* HfZrTi2Se8 (space group C222, No. 21), biaxially strained by -1.5% in the (010) plane: PET-OMat-S+D3(BJ) (machine-learned potential) energy relative to the unstrained cell 7.022 meV/atom, mean in-plane stress, positive in tension -3.342 GPa
* AgAuF4 (space group I4/mcm, No. 140), biaxially strained by +1% in the (001) plane: PET-OMat-S+D3(BJ) (machine-learned potential) energy relative to the unstrained cell 0.503 meV/atom, mean in-plane stress, positive in tension 0.498 GPa